According to PBEsol, rhombohedral ordered Cd0.75Hg0.25SbAs in R3m (+4.5% biaxial strain parallel to (0001)) has a V/N of 25.7 A^3/atom.
At the SevenNet-0 (machine-learned potential) level, trigonal Cu2 La1 Mg1 Zn2 in P-3m1 shows a V/N of 18.8 A^3/atom.
According to r2SCAN, orthorhombic Mo1 Ta3 in Cmcm has a V/N of 17.4 A^3/atom.
According to PET-MAD-S 1.6 (machine-learned potential), tetragonal ordered Hf1.5Ti0.5Pd in P4mm has a V/N of 18.5 A^3/atom.
According to PBEsol+D3, monoclinic ordered Mg0.25Hg0.25Zn0.25Cd0.25Te in Cm has a V/N of 32.2 A^3/atom.
At the PBEsol level, RuAu3 in Cmmm shows a V/N of 16.1 A^3/atom.
According to PBEsol, rhombohedral N2 Sc1 V1 in R-3m has a V/N of 9.6 A^3/atom.
According to HSE12s, tetragonal Al1 Mg1 Ni2 in P4/mmm (uniaxial strain ∥ [110]: +2.25%) has a V/N of 12.8 A^3/atom.
At the HSE06 level, tetragonal Ba1 Ir1 Zn3 in I4mm shows a V/N of 22.7 A^3/atom.
According to r2SCAN+rVV10, HfPt4Se9Te in P3m1 has a V/N of 22.4 A^3/atom.
At the PBEsol level, tetragonal ordered Ta0.5Nb2.5Fe in I4/mmm shows a V/N of 15.8 A^3/atom.
At the r2SCAN+rVV10 level, trigonal ordered Ta0.5Nb0.5SSe in P3m1 shows a V/N of 21.1 A^3/atom.
According to SevenNet-l3i5 (machine-learned potential), Sc3GaN4 in Cmmm has a V/N of 11.2 A^3/atom.
According to LDA, hexagonal ordered Cu3Sn0.5Ge0.5 in P-6m2 has a V/N of 12.7 A^3/atom.
According to r2SCAN, Ta2CoAl3 in R-3m (+1% uniaxial strain along [11-20]) has a V/N of 14.6 A^3/atom.
At the AM05 level, Mg2ZnCdTe4 in Pm (+2.4% biaxial strain in the (001) plane) shows a V/N of 34.1 A^3/atom.